Simulation summary

[GGA-PBEsol] Co2Zr3Sc2 (No. 12), at p = 4.5 GPa: N(E) within ~0.2 eV of E_F = 1.083 states/eV per atom
[rev-vdW-DF2] 3R-NbS2: reflectance at 589 nm = 29.57 %, refractive index n (λ = 589 nm) = 3.366, imaginary part of the refractive index at 589 nm = 0.234, refractive index n (λ = 193 nm) = 1.698, imaginary part of the refractive index at 193 nm = 2.248